First-principles data

When La on Hf's site next to W on Hf's site in monoclinic HfO2 (P21/c) (charge -1, spin 1, about C1 symmetry, nucleus: Hf with 7 O at 2.05 to 2.26 Å, 3.4 Å from the atom with the most spin) is calculated with PBEsol on HSE06 geometries, the N↑ − N↓ in the atom's Voronoi cell is 0.009 electrons. We ran HSEsol on the F_O–Y_Zr pair in monoclinic zirconium(IV) oxide (lowest-energy configuration for each charge state) (remark: not checked against measurements) and found that its lowest principal value of the force dipole tensor at defect charge q = 0 (positive when it dilates the crystal) is 4.6 eV, its P_2 (q = 0), elastic dipole tensor eigenvalue with P_1 ≤ P_2 ≤ P_3 (positive for expansion) is 7.8 eV and its largest principal value of the elastic dipole tensor in charge state 0 (positive for lattice expansion) is 11.4 eV.